formula & symmetry & system & method & remark & result \\
\hline
NaBaYWO6 & F-43m, #216 & - & PBEsol & without LO-TO splitting & highest optical phonon frequency at Γ 876 cm⁻¹ \\
Ba3OS2 & P-3m1 & +2.4% uniaxial strain along [1-100], other dimensions held & LDA & - & strain energy 3.482 meV atom⁻¹; σ (uniaxial, tension positive) 1.820 GPa \\
CdGa2Se4 & P-42m & on the lattice of ZnGa2Se4 & PET-OMAD-S+D3(BJ) (machine-learned potential) & - & frequency of the lowest Γ-point optical mode (negative values denote imaginary frequencies) 48.29 cm⁻¹ \\
ordered LaAgSi0.5Sn0.5 & P3m1, #156 & - & r²SCAN+SOC & - & density of states within about 0.2 eV of the Fermi energy 0.202 states/eV per atom \\